Relaxed structures from a DFT study of SiCl4 adsorbed on Si-terminated Mo3Si(110) precovered with 8.9 Si per nm²

They can include metastable forms and reference structures, such as a clean host or a free molecule. Learned potentials proposed many of the starting structures, and made any amorphous part.

A slab (Cl4Mo48Si37), relaxed in rev-vdW-DF2 with the first 32 atoms held:
89
Lattice="11.9807 0 0 -3.9936 11.2955 0 0 0 27.5" pbc="T T F"
Si 5.99 0 6
Si 9.984 1.412 6
Si 1.997 2.824 6
Si 5.99 4.236 6
Si -1.997 5.648 6
Si 1.997 7.06 6
Si 5.99 8.472 6
Si -1.997 9.884 6
Mo 0.499 0.706 6.865
Mo 3.494 0.706 6.865
Mo -0.499 3.53 6.865
Mo 8.486 3.53 6.865
Mo 4.493 6.354 6.865
Mo 7.488 6.354 6.865
Mo 0.499 9.178 6.865
Mo 3.494 9.178 6.865
Mo 7.987 0.706 7.729
Mo 5.99 2.118 7.729
Mo 3.994 3.53 7.729
Mo 1.997 4.942 7.729
Mo 0 6.354 7.729
Mo -1.997 7.766 7.729
Mo 7.987 9.178 7.729
Mo 5.99 10.589 7.729
Mo 1.498 2.118 8.594
Mo 10.483 2.118 8.594
Mo 6.489 4.942 8.594
Mo 9.485 4.942 8.594
Mo 2.496 7.766 8.594
Mo 5.491 7.766 8.594
Mo -1.498 10.589 8.594
Mo 1.498 10.589 8.594
Si 0.005 0 9.44
Si 3.998 1.403 9.439
Si 3.988 5.656 9.439
Si 7.982 7.06 9.439
Si 0.002 8.479 9.431
Si 3.992 9.876 9.431
Si 7.997 2.825 9.457
Si -0.01 4.234 9.457
Mo 9.459 0.661 10.317
Mo 6.533 0.751 10.316
Mo 5.468 3.475 10.289
Mo 2.519 3.585 10.289
Mo 1.454 6.309 10.316
Mo -1.471 6.399 10.317
Mo -2.535 9.136 10.316
Mo 6.529 9.219 10.315
Mo 2.016 0.734 11.126
Mo 0.001 2.111 11.142
Mo 7.987 4.949 11.143
Mo 5.971 6.326 11.124
Mo 3.995 7.754 11.144
Mo -0.001 10.601 11.145
Mo 9.984 3.53 11.178
Mo 1.997 9.178 11.165
Mo 4.477 2.047 12.068
Mo 7.623 2.177 12.135
Mo 0.364 4.883 12.137
Mo 3.511 5.012 12.068
Mo 8.42 7.643 12.111
Mo -0.429 7.909 12.076
Mo 4.422 10.446 12.076
Mo 7.553 10.713 12.111
Si 2.085 2.949 12.736
Si 5.903 4.109 12.737
Si 6.072 0.126 12.774
Si 9.964 1.331 12.789
Si -1.979 5.728 12.789
Si 1.915 6.933 12.774
Si 6.081 8.557 12.77
Si -2.087 9.799 12.772
Si 3.322 0.441 13.644
Si 0.876 0.947 13.635
Si 7.108 6.115 13.632
Si 4.662 6.623 13.638
Si -0.478 3.067 13.683
Si 8.458 3.993 13.686
Si 3.248 8.811 13.653
Si 0.748 9.542 13.652
Si 8.048 0.68 14.291
Si -0.063 6.379 14.293
Si -2.087 7.801 14.292
Si 6.078 10.552 14.292
Cl 5.426 2.623 16.267
Cl 2.5 4.227 16.279
Si 4.279 3.993 17.248
Cl 5.259 5.78 17.291
Cl 3.936 3.354 19.148

A slab (Cl4Mo48Si37), relaxed in rev-vdW-DF2 with the first 32 atoms held:
89
Lattice="11.9807 0 0 -3.9936 11.2955 0 0 0 27.5" pbc="T T F"
Si 5.99 0 6
Si 9.984 1.412 6
Si 1.997 2.824 6
Si 5.99 4.236 6
Si -1.997 5.648 6
Si 1.997 7.06 6
Si 5.99 8.472 6
Si -1.997 9.884 6
Mo 0.499 0.706 6.865
Mo 3.494 0.706 6.865
Mo -0.499 3.53 6.865
Mo 8.486 3.53 6.865
Mo 4.493 6.354 6.865
Mo 7.488 6.354 6.865
Mo 0.499 9.178 6.865
Mo 3.494 9.178 6.865
Mo 7.987 0.706 7.729
Mo 5.99 2.118 7.729
Mo 3.994 3.53 7.729
Mo 1.997 4.942 7.729
Mo 0 6.354 7.729
Mo -1.997 7.766 7.729
Mo 7.987 9.178 7.729
Mo 5.99 10.589 7.729
Mo 1.498 2.118 8.594
Mo 10.483 2.118 8.594
Mo 6.489 4.942 8.594
Mo 9.485 4.942 8.594
Mo 2.496 7.766 8.594
Mo 5.491 7.766 8.594
Mo -1.498 10.589 8.594
Mo 1.498 10.589 8.594
Si 0.005 -0.001 9.439
Si 3.999 1.404 9.439
Si 3.989 5.656 9.439
Si 7.982 7.06 9.44
Si 0.002 8.479 9.431
Si 3.991 9.876 9.431
Si 7.997 2.825 9.457
Si -0.01 4.234 9.457
Mo 9.458 0.661 10.317
Mo 6.533 0.751 10.316
Mo 5.468 3.475 10.289
Mo 2.519 3.585 10.289
Mo 1.454 6.309 10.316
Mo -1.472 6.399 10.317
Mo -2.536 9.136 10.315
Mo 6.529 9.219 10.316
Mo 2.016 0.734 11.124
Mo 0 2.111 11.142
Mo 7.986 4.948 11.143
Mo 5.971 6.325 11.127
Mo 3.994 7.754 11.146
Mo -0.001 10.601 11.144
Mo 9.984 3.53 11.177
Mo 1.997 9.178 11.165
Mo 4.475 2.048 12.068
Mo 7.623 2.177 12.138
Mo 0.364 4.882 12.135
Mo 3.51 5.013 12.068
Mo 8.421 7.642 12.111
Mo -0.428 7.909 12.076
Mo 4.423 10.446 12.076
Mo 7.554 10.713 12.11
Si 2.084 2.95 12.736
Si 5.902 4.111 12.736
Si 6.072 0.127 12.774
Si 9.966 1.332 12.789
Si -1.978 5.728 12.789
Si 1.915 6.933 12.774
Si 6.081 8.556 12.772
Si -2.088 9.799 12.771
Si 3.324 0.437 13.639
Si 0.879 0.945 13.633
Si 7.11 6.113 13.634
Si 4.664 6.618 13.645
Si -0.473 3.067 13.685
Si 8.463 3.994 13.683
Si 3.245 8.813 13.652
Si 0.745 9.545 13.653
Si 8.05 0.68 14.293
Si -0.061 6.38 14.291
Si -2.085 7.803 14.292
Si 6.081 10.553 14.292
Cl 5.446 2.802 16.267
Cl 2.484 4.339 16.258
Si 3.678 3.023 17.258
Cl 2.741 1.215 17.37
Cl 4.039 3.729 19.131

A slab (Cl4Mo48Si37), relaxed in rev-vdW-DF2 with the first 32 atoms held:
89
Lattice="11.9807 0 0 -3.9936 11.2955 0 0 0 27.5" pbc="T T F"
Si 5.99 0 6
Si 9.984 1.412 6
Si 1.997 2.824 6
Si 5.99 4.236 6
Si -1.997 5.648 6
Si 1.997 7.06 6
Si 5.99 8.472 6
Si -1.997 9.884 6
Mo 0.499 0.706 6.865
Mo 3.494 0.706 6.865
Mo -0.499 3.53 6.865
Mo 8.486 3.53 6.865
Mo 4.493 6.354 6.865
Mo 7.488 6.354 6.865
Mo 0.499 9.178 6.865
Mo 3.494 9.178 6.865
Mo 7.987 0.706 7.729
Mo 5.99 2.118 7.729
Mo 3.994 3.53 7.729
Mo 1.997 4.942 7.729
Mo 0 6.354 7.729
Mo -1.997 7.766 7.729
Mo 7.987 9.178 7.729
Mo 5.99 10.589 7.729
Mo 1.498 2.118 8.594
Mo 10.483 2.118 8.594
Mo 6.489 4.942 8.594
Mo 9.485 4.942 8.594
Mo 2.496 7.766 8.594
Mo 5.491 7.766 8.594
Mo -1.498 10.589 8.594
Mo 1.498 10.589 8.594
Si 0.005 -0.001 9.439
Si 3.999 1.404 9.439
Si 3.989 5.656 9.439
Si 7.982 7.06 9.44
Si 0.002 8.479 9.431
Si 3.991 9.876 9.431
Si 7.998 2.825 9.457
Si -0.01 4.234 9.457
Mo 9.458 0.661 10.317
Mo 6.533 0.751 10.316
Mo 5.468 3.475 10.289
Mo 2.519 3.585 10.289
Mo 1.454 6.309 10.316
Mo -1.472 6.399 10.317
Mo -2.536 9.136 10.315
Mo 6.529 9.219 10.316
Mo 2.016 0.734 11.124
Mo 0.001 2.111 11.143
Mo 7.987 4.949 11.142
Mo 5.971 6.326 11.126
Mo 3.994 7.754 11.145
Mo -0.001 10.602 11.144
Mo 9.984 3.53 11.178
Mo 1.997 9.178 11.165
Mo 4.476 2.048 12.068
Mo 7.623 2.177 12.137
Mo 0.364 4.883 12.135
Mo 3.51 5.013 12.068
Mo 8.421 7.642 12.111
Mo -0.428 7.909 12.076
Mo 4.423 10.446 12.076
Mo 7.554 10.713 12.111
Si 2.084 2.95 12.738
Si 5.902 4.111 12.736
Si 6.072 0.127 12.774
Si 9.966 1.332 12.789
Si -1.978 5.729 12.789
Si 1.915 6.933 12.774
Si 6.081 8.556 12.772
Si -2.088 9.798 12.77
Si 3.325 0.437 13.638
Si 0.88 0.945 13.632
Si 7.112 6.112 13.634
Si 4.666 6.619 13.644
Si -0.471 3.067 13.686
Si 8.465 3.993 13.683
Si 3.245 8.814 13.653
Si 0.744 9.545 13.653
Si 8.05 0.681 14.293
Si -0.061 6.38 14.291
Si -2.085 7.803 14.292
Si 6.08 10.555 14.292
Cl 5.463 2.82 16.28
Cl 2.552 4.453 16.27
Si 3.687 3.071 17.249
Cl 2.688 1.293 17.292
Cl 4.037 3.704 19.15

A slab (Cl4Mo48Si37), relaxed in rev-vdW-DF2 with the first 32 atoms held:
89
Lattice="11.9807 0 0 -3.9936 11.2955 0 0 0 27.5" pbc="T T F"
Si 5.99 0 6
Si 9.984 1.412 6
Si 1.997 2.824 6
Si 5.99 4.236 6
Si -1.997 5.648 6
Si 1.997 7.06 6
Si 5.99 8.472 6
Si -1.997 9.884 6
Mo 0.499 0.706 6.865
Mo 3.494 0.706 6.865
Mo -0.499 3.53 6.865
Mo 8.486 3.53 6.865
Mo 4.493 6.354 6.865
Mo 7.488 6.354 6.865
Mo 0.499 9.178 6.865
Mo 3.494 9.178 6.865
Mo 7.987 0.706 7.729
Mo 5.99 2.118 7.729
Mo 3.994 3.53 7.729
Mo 1.997 4.942 7.729
Mo 0 6.354 7.729
Mo -1.997 7.766 7.729
Mo 7.987 9.178 7.729
Mo 5.99 10.589 7.729
Mo 1.498 2.118 8.594
Mo 10.483 2.118 8.594
Mo 6.489 4.942 8.594
Mo 9.485 4.942 8.594
Mo 2.496 7.766 8.594
Mo 5.491 7.766 8.594
Mo -1.498 10.589 8.594
Mo 1.498 10.589 8.594
Si 0.005 -0.001 9.44
Si 3.999 1.404 9.439
Si 3.989 5.656 9.439
Si 7.982 7.06 9.44
Si 0.002 8.479 9.431
Si 3.992 9.876 9.431
Si 7.998 2.825 9.457
Si -0.01 4.234 9.457
Mo 9.458 0.661 10.317
Mo 6.533 0.751 10.316
Mo 5.468 3.475 10.289
Mo 2.519 3.584 10.289
Mo 1.454 6.309 10.316
Mo -1.471 6.399 10.317
Mo -2.536 9.136 10.315
Mo 6.529 9.219 10.316
Mo 2.016 0.734 11.124
Mo 0.001 2.111 11.143
Mo 7.987 4.949 11.142
Mo 5.971 6.326 11.126
Mo 3.995 7.754 11.145
Mo -0.001 10.602 11.145
Mo 9.984 3.53 11.178
Mo 1.997 9.178 11.165
Mo 4.476 2.048 12.068
Mo 7.623 2.177 12.137
Mo 0.364 4.882 12.135
Mo 3.51 5.013 12.068
Mo 8.421 7.642 12.111
Mo -0.428 7.909 12.076
Mo 4.423 10.446 12.076
Mo 7.554 10.713 12.111
Si 2.084 2.95 12.737
Si 5.902 4.111 12.736
Si 6.072 0.127 12.774
Si 9.966 1.332 12.789
Si -1.977 5.729 12.789
Si 1.915 6.933 12.774
Si 6.081 8.556 12.772
Si -2.088 9.798 12.77
Si 3.325 0.437 13.639
Si 0.88 0.944 13.633
Si 7.112 6.112 13.634
Si 4.666 6.619 13.644
Si -0.471 3.067 13.686
Si 8.465 3.993 13.682
Si 3.245 8.814 13.653
Si 0.745 9.545 13.653
Si 8.05 0.681 14.293
Si -0.061 6.38 14.291
Si -2.084 7.803 14.292
Si 6.08 10.555 14.292
Cl 5.51 2.87 16.279
Cl 2.563 4.437 16.266
Si 3.729 3.082 17.248
Cl 2.773 1.282 17.293
Cl 4.063 3.726 19.148

A slab (Cl4Mo48Si37), relaxed in rev-vdW-DF2 with the first 32 atoms held:
89
Lattice="11.9807 0 0 -3.9936 11.2955 0 0 0 27.5" pbc="T T F"
Si 5.99 0 6
Si 9.984 1.412 6
Si 1.997 2.824 6
Si 5.99 4.236 6
Si -1.997 5.648 6
Si 1.997 7.06 6
Si 5.99 8.472 6
Si -1.997 9.884 6
Mo 0.499 0.706 6.865
Mo 3.494 0.706 6.865
Mo -0.499 3.53 6.865
Mo 8.486 3.53 6.865
Mo 4.493 6.354 6.865
Mo 7.488 6.354 6.865
Mo 0.499 9.178 6.865
Mo 3.494 9.178 6.865
Mo 7.987 0.706 7.729
Mo 5.99 2.118 7.729
Mo 3.994 3.53 7.729
Mo 1.997 4.942 7.729
Mo 0 6.354 7.729
Mo -1.997 7.766 7.729
Mo 7.987 9.178 7.729
Mo 5.99 10.589 7.729
Mo 1.498 2.118 8.594
Mo 10.483 2.118 8.594
Mo 6.489 4.942 8.594
Mo 9.485 4.942 8.594
Mo 2.496 7.766 8.594
Mo 5.491 7.766 8.594
Mo -1.498 10.589 8.594
Mo 1.498 10.589 8.594
Si 0.005 0 9.44
Si 3.998 1.403 9.439
Si 3.988 5.656 9.438
Si 7.983 7.06 9.439
Si 0.002 8.479 9.431
Si 3.992 9.876 9.431
Si 7.998 2.826 9.457
Si -0.01 4.234 9.457
Mo 9.459 0.661 10.317
Mo 6.533 0.751 10.316
Mo 5.468 3.475 10.289
Mo 2.519 3.585 10.289
Mo 1.454 6.309 10.316
Mo -1.471 6.399 10.317
Mo -2.535 9.136 10.316
Mo 6.529 9.219 10.315
Mo 2.017 0.734 11.126
Mo 0.001 2.111 11.143
Mo 7.987 4.949 11.142
Mo 5.971 6.326 11.123
Mo 3.995 7.754 11.144
Mo -0.001 10.601 11.145
Mo 9.984 3.53 11.178
Mo 1.997 9.178 11.165
Mo 4.477 2.047 12.069
Mo 7.623 2.177 12.135
Mo 0.365 4.883 12.137
Mo 3.512 5.012 12.068
Mo 8.421 7.643 12.111
Mo -0.429 7.909 12.076
Mo 4.422 10.446 12.076
Mo 7.554 10.713 12.111
Si 2.085 2.949 12.736
Si 5.904 4.109 12.737
Si 6.072 0.127 12.774
Si 9.965 1.331 12.789
Si -1.979 5.728 12.789
Si 1.916 6.933 12.774
Si 6.082 8.557 12.77
Si -2.087 9.799 12.772
Si 3.322 0.441 13.645
Si 0.876 0.947 13.634
Si 7.108 6.115 13.632
Si 4.662 6.624 13.638
Si -0.477 3.067 13.683
Si 8.459 3.993 13.686
Si 3.248 8.811 13.653
Si 0.748 9.542 13.652
Si 8.048 0.68 14.291
Si -0.062 6.379 14.293
Si -2.086 7.8 14.292
Si 6.078 10.552 14.292
Cl 5.465 2.649 16.271
Cl 2.54 4.255 16.281
Si 4.318 4.022 17.251
Cl 5.299 5.809 17.293
Cl 3.975 3.386 19.152
